| formula | space group | system | functional | mean atomic volume [A^3/atom] |
|---|---|---|---|---|
| tetragonal Mg9InSi2 (magnesium indium silicide) | #123 | - | DFT-PBEsol | 20.0 |
| orthorhombic GaAlPN | #25 | - | DFT-PBEsol | 15.1 |
| orthorhombic Ni4Mn3Cu intermetallic | #42 | - | DFT-r2SCAN | 12.0 |
| tetragonal LaNiGe3 (lanthanum nickel germanide) | #107 | - | MACE-MPA-0 (machine-learned potential) | 19.2 |
| cubic ZrMoZn4 intermetallic | #216 | - | SevenNet-0 (machine-learned potential) | 15.2 |
| rhombohedral NaTlO (sodium thallium oxide) | #166 | - | r2SCAN+D3(BJ) | 18.3 |
| Ba4O3 | P-43m | +1.2% biaxial strain in the (111) plane | mBEEF | 32.0 |
| trigonal Zr6C2B | #162 | - | rMS-RPBEl | 18.0 |
| Ba2CuO3 | Immm | - | DFT-HSE06 | 17.0 |
| tetragonal TiRu2P2 (titanium ruthenium phosphide) | #139 | - | DFT-PBEsol | 13.9 |
| tetragonal Mg2ScAl intermetallic | #123 | - | DFT (LDA) | 19.6 |
| cubic MgScIrNi intermetallic | #216 | - | DFT (LDA) | 14.6 |
| tetragonal SrMgRh2N2 (strontium magnesium rhodium nitride) | #123 | - | DFT-HSE06 | 16.3 |
| tetragonal TiNi2Si2 (titanium nickel silicide) | #127 | - | DFT-r2SCAN | 12.0 |
| monoclinic CuAg3In2 intermetallic | #10 | - | SOGGA11 | 19.3 |
| trigonal ordered Sc0.25In0.25Ga0.5N | #156 | - | PET-OMat-S (machine-learned potential) | 13.6 |